{"formula": "RbRuClF4", "sg": "Ima2", "xc": "r2SCAN meta-GGA", "magnetization M [μ_B/atom]": 0.00}